First-principles data

At the r2SCAN with spin–orbit coupling level, HfNbMn2 in P4/mmm shows a MCA constant of 0.81 MJ/m³ and a magneto-crystalline anisotropy energy E_MCA of 0.17 meV per magnetic atom.
According to r2SCAN with spin–orbit coupling, AlV3B4 in Pmmm has a MCA constant of 0.012 MJ/m³ and a magneto-crystalline anisotropy energy E_MCA of 0.0028 meV per magnetic atom.
According to r2SCAN with spin–orbit coupling, Fe5Hf2GeB2 in P4/mbm has a MCA constant of 0.57 MJ/m³, a magneto-crystalline anisotropy energy E_MCA of 0.083 meV per magnetic atom, a magnetocrystalline anisotropy field μ₀H_A of 5.7 T, a κ (magnetic hardness) of 3.37 and a theoretical (BH)_max of 13 kJ/m³.
At the r2SCAN level, InCu3Y4 in Pmm2 shows a magnetic moment per atom of 0.02 μ_B/atom.
At the r2SCAN level, CuAlCl4 in P-42c shows a Cu c-axis RMS displacement at 298 K of 0.190 angstrom, a u_rms of Cu perpendicular to c at 298 K of 0.192 angstrom, an Al c-axis RMS displacement at 298 K of 0.135 angstrom, a u_rms of Al perpendicular to c at 298 K of 0.145 angstrom, a Cl c-axis RMS displacement at 298 K of 0.173 angstrom and a u_rms of Cl perpendicular to c at 298 K of 0.170 angstrom.
At the r2SCAN with spin–orbit coupling level, ZrGeTe in P4/nmm (remark: The undoped crystal's own electrons and holes change the coefficient by 10 μV/K or more up to 10²¹ per cm³ at 300 K, up to 10²¹ at 600 K and up to 10²¹ at 900 K, and the second set's often at heavier doping and lower temperature too. Those values, of which some even have their sign reversed, hang on the overlap, and on giving electrons and holes the same relaxation time. r2SCAN can close a real gap. HSE06 gives these bands no gap) shows a thermopower S (undoped, a direction, 300 K) of 1 μV K⁻¹, a thermopower S (undoped, a direction, 600 K) of 0 μV K⁻¹ and a thermopower S (undoped, a direction, 900 K) of 3 μV K⁻¹.
At the r2SCAN+rVV10 shifted to the HSE06 gap level, C28H10F10 in P-1 shows a νd of 9.3.
According to r2SCAN+rVV10, Gd(NO3)(OH)2 in P21 has a single-axis rms displacement u_rms (Gd, 298 K) of 0.076 angstrom, a single-axis rms displacement u_rms (N, 298 K) of 0.099 angstrom, a single-axis rms displacement u_rms (H, 298 K) of 0.160 angstrom and a single-axis rms displacement u_rms (O, 298 K) of 0.111 angstrom.
At the r2SCAN level, Au2BaSi2 in Fddd shows a Vzz(Au) of 37.3 ×10²¹ V/m² and an EFG asymmetry (Au) of 0.49.
At the r2SCAN level, o-Ni4B3 shows a spectral width of the indefinite-permittivity range of 0.00 eV.
According to r2SCAN, Au-197 Mossbauer data on AuRbF4 in I4/mcm has a Mössbauer quadrupole splitting of gold of -1.71 mm/s, a Vzz(Au) of -16.1 ×10²¹ V/m² and an EFG asymmetry (Au) of 0.08.
According to r2SCAN+rVV10, Au-197 Mossbauer data on Bi2Au2SrBa in P-3m1 has a Mössbauer quadrupole splitting of gold of 3.36 mm/s, a Vzz(Au) of 31.7 ×10²¹ V/m² and an EFG asymmetry (Au) of 0.00.
At the r2SCAN level, Au4Mn in I4/m shows a Vzz(Au) of -4.29 ×10²¹ V/m² and an EFG asymmetry (Au) of 0.60.
According to HSE06, an Al vacancy (V_Al) in AlGa4Sb5 in R3m (remark: further charges may be stable) has a (+/3+) charge transition level above the VBM of 0.10 eV and a (+/3+) charge transition level below the CBM of 0.86 eV.
According to GW (G0W0 from r2SCAN), Cu2Ga2TeSe3 in C2 has a calculated electronic band gap of 1.28 eV.
According to r2SCAN+rVV10, SnIn2Te2 in C2/m has an EFG asymmetry (Sn) of 0.18.
According to r2SCAN, a-Sc0.8Al0.2O1.5/GaN (remark: a learned potential made the glass) has a dielectric layer mass density of 3.555 g cm⁻³ and an insulator ε∞ of 3.908.
According to r2SCAN, BaPdAuGaSn in P4/nmm has an Au quadrupolar coupling magnitude of 52.3 MHz and a maximum gold nuclear quadrupole resonance (NQR) frequency of 26.1 MHz.
At the r2SCAN+rVV10 level, the Mg(10-10)–MoSe2 monolayer interface shows an E_vac(with sheet) − E_vac(without sheet) of 0.674 eV.
According to r2SCAN with spin–orbit coupling, MnSrS2 in Cmcm has an orbital moment per Mn atom (M ∥ c) of 0.006 Bohr magnetons and an orbital magnetic moment of manganese with spins along [−0.38 1 0] of 0.006 Bohr magnetons.
At the r2SCAN level, Os-189 Mossbauer data on Os3U2Si5 in C2/c shows a ⟨δ⟩ relative to a ¹⁸⁹Ir Mössbauer source of -0.23 mm/s.
According to r2SCAN with spin–orbit coupling, Ca3Al2Si2 in Immm (remark: The undoped crystal's own electrons and holes change the coefficient by 10 μV/K or more up to 10²¹ per cm³ at 300 K, up to 10²¹ at 600 K and up to 10²¹ at 900 K, and the second set's often at heavier doping and lower temperature too. Those values, of which some even have their sign reversed, hang on the overlap, and on giving electrons and holes the same relaxation time. r2SCAN can close a real gap. HSE06 gives these bands no gap) has a Seebeck coefficient Sb of the undoped material at 600 K of 9 μV K⁻¹.
According to r2SCAN, AgCu2F4 in C2/c has a universal anisotropy index A^U of 4.0.
At the r2SCAN+rVV10 level, the NbAs(001) [I41md]/LuMg(100) [Pm-3m] interface (remark: the work of separation and contact potential missed their lab checks) shows an interfacial work of separation of 2.46 J/m^2 and a contact potential of 1.25 eV.
According to r2SCAN+rVV10, SnCdCuAgSe4 in I-4 has a Sn c-axis RMS displacement at 298 K of 0.116 angstrom, a u_rms of Sn perpendicular to c at 298 K of 0.115 angstrom, a Se c-axis RMS displacement at 298 K of 0.129 angstrom and a u_rms of Se perpendicular to c at 298 K of 0.130 angstrom.
According to r2SCAN, Ga5Au2Mg5 in C2/m has a Vzz(Au) of 22.1 ×10²¹ V/m², an EFG asymmetry (Au) of 0.01, an Au quadrupolar coupling magnitude of 292 MHz and a maximum gold nuclear quadrupole resonance (NQR) frequency of 146 MHz.
At the r2SCAN level, Ir5Sc3Si2 in P4/mbm shows an EFG asymmetry (Si) of 0.44.
According to r2SCAN+rVV10, the Nb(110) [Im-3m]/Y3Al5O12(110) [Ia-3d] interface has an interface dipole of 1.54 eV.
According to r2SCAN with spin–orbit coupling, TiY in Pbcm has a MCA constant of 0.031 MJ/m³ and a magneto-crystalline anisotropy energy E_MCA of 0.0099 meV per magnetic atom.
At the r2SCAN with spin–orbit coupling level, MnPd4Bi in C2/m shows an orbital magnetic moment of manganese with spins along [1 0.43 0.59] of 0.016 Bohr magnetons, an orbital magnetic moment of bismuth with spins along [1 0.43 0.59] of 0.005 Bohr magnetons, an orbital magnetic moment of manganese with spins along [0.35 −0.47 1] of 0.017 Bohr magnetons and an orbital magnetic moment of bismuth with spins along [0.35 −0.47 1] of 0.002 Bohr magnetons.
At the r2SCAN+rVV10 level, IrMnSb6 in C2/m shows an Ir quadrupolar coupling magnitude of 53.7 MHz and a maximum iridium nuclear quadrupole resonance (NQR) frequency of 29.4 MHz.
At the r2SCAN level, Sn3PtPd2Y3 in P-62m shows a Vzz(Pt) of 4.00 ×10²¹ V/m² and an EFG asymmetry (Pt) of 0.00.